Computed values

- model SiOCH: methylated a-SiO₂, 2.8 Si-CH₃ nm⁻², 1.4 OH nm⁻², tetrakis(dimethylamido)molybdenum adsorbed, 1.45 nm² cell: transition-state theory on optB88-vdW//r2SCAN+rVV10 (remark: not checked against measurements; one patch of a glass that a learned potential made; the slab may have a lower form) Arrhenius activation energy of molecular desorption (250 °C) 1.06 eV, log10 of the rate constant of molecular desorption in s⁻¹ (150 °C) 5.9, log10 of the rate constant of molecular desorption in s⁻¹ (250 °C) 8.3, log10 of the rate constant of molecular desorption in s⁻¹ (350 °C) 9.9, log10 of the rate constant of molecular desorption in s⁻¹ (450 °C) 11.1